At the r2SCAN level, Au2SbAsS4 in P1 ((010) plane strained biaxially by -1%) shows a longest distance from S to its first shell of neighbours of 2.752 Å and a strain normal to the (010) plane of 0.842 %.
At the PBEsol level, Sn5S2Te3 in Cm ((001) plane strained biaxially by +2%) shows a longest distance from S to its first shell of neighbours of 3.099 Å and a strain normal to the (001) plane of -1.932 %.
At the r2SCAN level, InGaS2 (indium gallium sulfide) in Pmn21 (uniaxial strain ∥ [010]: -1.6%) shows a longest distance from S to its first shell of neighbours of 2.529 Å and a mean transverse strain of 1.323 %.
At the r2SCAN+rVV10 level, FeC2N2S2 in C2/m (uniaxial strain ∥ [100]: -1.5%) (remark: not the ground state) shows a longest distance from S to its first shell of neighbours of 1.638 Å and a mean transverse strain of 0.423 %.